First-principles data

## single Ru adatom on Ru(0001) with O preadsorbed at 11.8 × 10¹⁴ atoms/cm², surface cell area 1.02 nm²
rev-vdW-DF2 results
shortest bond from adsorbate Ru to surface Ru: 2.43 Å